{"formula": "GeSe2", "sg": "P4_12_12", "case": "[100], [001] shear strain component = +4.5%", "xc": "TASK", "onset of strong absorption (10 per μm) [eV]": 2.574, "reflectance at 589 nm [%]": 23.36, "refractive index at 589 nm": 2.871, "extinction coefficient at 589 nm": 0.000, "refractive index at 193 nm": 1.860, "extinction coefficient at 193 nm": 1.543, "measured": "unstrained GeSe2 (phase not stated): refractive index = 2.65 (at 589 nm, least principal value)"}
{"formula": "NaLi3ZrSe2S2", "sg": "Cmm2", "xc": "HSE06", "onset of strong absorption (10 per μm) [eV]": 4.326, "reflectance at 589 nm [%]": 12.18, "refractive index at 589 nm": 2.072, "extinction coefficient at 589 nm": 0.000, "refractive index at 193 nm": 2.124, "extinction coefficient at 193 nm": 1.148}
{"formula": "ScGa2InN4", "sg": "Pmm2", "xc": "r2SCAN", "onset of strong absorption (10 per μm) [eV]": 3.201, "reflectance at 589 nm [%]": 21.38, "refractive index at 589 nm": 2.716, "extinction coefficient at 589 nm": 0.102, "refractive index at 193 nm": 2.140, "extinction coefficient at 193 nm": 1.774}
{"formula": "MgAl2O4 spinel", "sg": "Fd-3m", "case": "-0.75% uniaxial strain parallel to [111]", "xc": "r2SCAN", "remark": "doubtful: the k-mesh, or the interpolation on it, may be too coarse", "onset of strong absorption (10 per μm) [eV]": 6.636}